Computed values

## VTaC₂ [P2/m, No. 10]
MACE-MPA-0 (machine-learned potential) results
frequency of the lowest Γ-point optical mode (negative values denote imaginary frequencies): 102.4 cm-1

## YSc₂InN₄ [P4mm, No. 99], -0.75% biaxial strain parallel to (001)
DFT (PBEsol) results
frequency of the lowest Γ-point optical mode (negative values denote imaginary frequencies): 108.4 cm-1